Calculated properties

According to rev-vdW-DF2, tetragonal Hf3Sc3Ru4Ga2 (space group #139) (remark: doubtful: it includes the strain energy of another functional's geometry) has an energy of mixing from Sc3Ru2Ga and Hf3Ru2Ga in the P4/mmm structure of -49.84 meV/atom.